Calculated properties

Q: What does HSE06 hybrid DFT give for S on N's site with added H near the interface of Al2O3 on GaN(0001) (4.1 Å into the GaN from interface 1, the Ga face, (0001), of GaN against Al2O3) (remark: one site in one model; its depth differs with its charge; not checked against measurements)?
A: The binding energy (positive if bound) relative to interstitial H 5.1 Å into the GaN (Fermi level at the VBM of GaN) is 0.52 eV and the binding energy (positive if bound) relative to interstitial H 5.1 Å into the GaN (Fermi level at mid-gap of GaN) is 0.52 eV.